Simulation summary

WNb3Si3Ge [Pm] by GGA-PBEsol -> Nb-site bond length averaged over the 12 nearest neighbours 2.852 Å
W2Nb2Si3Ge [Pm, no. 6] by r²SCAN -> Nb-site bond length averaged over the 12 nearest neighbours 2.882 Å
Nb4CuAgAl6 [C2/m, no. 12] by r²SCAN -> Nb-site bond length averaged over the 12 nearest neighbours 2.838 Å
TaNbPd10 [C2/m, no. 12] by r²SCAN -> Nb-site bond length averaged over the 12 nearest neighbours 2.756 Å
Nb10PbSi [C2/m, no. 12] by r²SCAN -> Nb-site bond length averaged over the 12 nearest neighbours 2.988 Å
NbAl7 [P2/m] by r²SCAN -> Nb-site bond length averaged over the 12 nearest neighbours 2.845 Å
NbRh [P2_1/m, no. 11] by r²SCAN -> Nb-site bond length averaged over the 12 nearest neighbours 2.849 Å